First-principles data

According to LAK, monoclinic Sb3SeTe2Y6 [C2/m] (remark: doubtful: it includes the strain energy of another functional's geometry) has a mixing energy relative to Y2SbTe and Y2SbSe in the P4/mmm structure of -2.832 meV/atom.